First-principles data

compound; case; theory; remark; long-range migration barrier from the deepest site (charge +2) [eV]
oxygen vacancy (V_O) in low-density amorphous InGaZnO4 (ρ = 5.24 g/cm³); number of atoms: 168, sample index: 4; DD-PBE0; "a learned potential made the glass; not checked against measurements"; 1.96